DFT results

NiTi2NbN5 in C2/m by r²SCAN → cell volume per atom 9.6 Å³ per atom